[HSE] CdGa₄O₇ (C2/c, No. 15), silicon on the gallium site (site 2 of 2), on 1 of 8 sublattice sites: computed widest gap near the Fermi level = 3.569 eV, computed gap between filled and empty levels = 0.000 eV
[r²SCAN+rVV10] MgIrP (P31m), neutral O interstitial, 27-atom cell, from the pure elements (remark: doubtful: it includes the strain energy of another functional's geometry): formation energy = -0.12 eV
[vdW-DF-cx] AlCoIrTa (P4mm, No. 99), neutral cobalt-on-tantalum antisite, 32-atom simulation cell: density of states within about 0.4 eV of the Fermi level = 0.634 states/eV per atom
[r²SCAN+D3(BJ)-ATM] titanium(IV) sulfide (I4/m, No. 87), neutral sulfur-on-titanium antisite, 36-atom simulation cell: computed widest gap near the Fermi level = 0.634 eV, computed gap between filled and empty levels = 0.634 eV; vs measured: undoped TiS2 (C6, P-3m1): optical gap = 0.7 eV (298 K, Ti1+xS2, x near 0)
[r²SCAN] AsCaMn₂N (Cmcm, No. 63), neutral arsenic-on-nitrogen antisite, 30-atom supercell, elemental reference states: formation energy = 1.34 eV
[PET-OMAD-S (machine-learned potential)] ScPt2Zn (P63/mmc): shear modulus (Hill average) = 43.75 GPa, Young's modulus (Hill average) = 119.6 GPa, elastic constant C11 = 216.1 GPa, elastic constant C12 = 119.5 GPa, elastic constant C13 = 110.7 GPa, elastic constant C33 = 229.0 GPa
[GGA-PBEsol] CoFeMnNi(112̄0) surface (P3m1, No. 156), 3.7 Å thick (remark: doubtful: the cells may differ in a second way, such as a distortion that only some of them made, so their differences needn't come from the stated change): magnetic moment = 2.28 μB per atom
[r²SCAN] BiO₂Y₂ (I4/mmm, No. 139), manganese on the yttrium site, on 1 of 10 sublattice sites (remark: doubtful: differences from other cells or methods may come from unequal k-meshes, smearings or other settings): largest spin moment on one atom = 3.291 μB
[GAM] LaYMg4Cd2 (P4/mmm): volume = 25.0 Å³ per atom
[r²SCAN] AgAl₄Co₂Cu₃ (Amm2, No. 38): volume = 13.6 Å³ per atom
[HISS] OTi₃Zn₂(001) surface (P4₁32, No. 213), 10.1 Å thick: work function = 3.73 eV
[HSE] ScAgTe2 (P-421m), (001) surface, 18.2 Å film: ionization energy = 5.32 eV